Within HSE06, Cs2KNaOI2 (Immm) (under biaxial strain of -2.4% in the (001) plane) is found to have a computed lowest direct band-gap energy E_dir of 2.861 eV.